Simulation summary

When the gas-phase ion-pair formation e⁻ + PtHMe3 → PtMe3⁺ + H⁻ + e⁻ is calculated with PBE0-D3(BJ)//ωB97X-D3(BJ) (remark: not checked against measurements), the thermochemical onset at 0 K is 8.16 eV. We ran B2GP-PLYP-D3(BJ)//ωB97X-D3(BJ) on the gas-phase electron-impact dissociative ionization IrBr2 + e⁻ → Br⁺ + IrBr + 2e⁻ (remark: not checked against measurements; includes a large, rough spin-orbit shift) and found that its thermochemical onset at 0 K is 15.06 eV. We ran r²SCAN-D4//ωB97X-D3(BJ) on the gas-phase dissociative electron attachment e⁻ + Hf(SiH3)(OMe)3 → Hf(OMe)3⁻ + SiH3 (remark: not checked against measurements) and found that its thermochemical onset at 0 K is 2.50 eV. We ran PBE0-D3(BJ)//ωB97X-D3(BJ) on the gas-phase dissociative ionization e⁻ + LaCl3(NH3) → LaCl2(NH3)⁺ + Cl + 2 e⁻ (remark: not checked against measurements) and found that its thermochemical onset at 0 K is 10.68 eV. When dissociative electron capture by gaseous SnBr4 to give SnBr3⁻ and atomic bromine is calculated with B2GP-PLYP-D3(BJ)//ωB97X-D3(BJ) (remark: not checked against measurements), the thermochemical onset at 0 K is -1.11 eV. When the C2F3 + F⁻ channel of DEA to gaseous C2F4 (parent molecule: tetrafluoroethylene) is calculated with CCSD(T)//ωB97X-D3(BJ) (remark: not checked against measurements), the thermochemical onset at 0 K is 2.07 eV. We ran PBE0-D3(BJ)//ωB97X-D3(BJ) on the gas-phase dissociative electron attachment e⁻ + MgH(NMe2) → Mg(NMe2)⁻ + H (remark: not checked against measurements) and found that its thermochemical onset at 0 K is 1.63 eV. When the gas-phase dissociative ionization e⁻ + ZrF2(NMe2)2 → ZrF(NMe2)2 + F⁺ + 2 e⁻ is calculated with ωB97M-V//ωB97X-D3(BJ) (remark: not checked against measurements), the thermochemical onset at 0 K is 24.17 eV. We ran ωB97M-V//ωB97X-D3(BJ) on the gas-phase dissociative electron attachment e⁻ + Mo(NtBu)H2 → MoH2 + NtBu⁻ (remark: not checked against measurements) and found that its thermochemical onset at 0 K is 4.11 eV. When the gas-phase dissociative ionization e⁻ + GaMe2(nPr) → GaMe(nPr) + CH3⁺ + 2 e⁻ is calculated with B2GP-PLYP-D3(BJ)//ωB97X-D3(BJ) (remark: not checked against measurements), the thermochemical onset at 0 K is 12.96 eV. We ran ωB97M-V//ωB97X-D3(BJ) on the reaction FeH(g) + e⁻ → Fe⁺(g) + H⁻(g) + e⁻ (remark: not checked against measurements; unsure, as CCSD(T) disagrees; a ground state's spin is unsure) and found that its thermochemical onset at 0 K is 9.37 eV. When ion-pair production in the gas phase (e + GaCl(NH2)2 → GaCl(NH2)⁺ + NH2⁻ + e) is calculated with r²SCAN-D4//ωB97X-D3(BJ) (remark: not checked against measurements), the thermochemical onset at 0 K is 10.57 eV.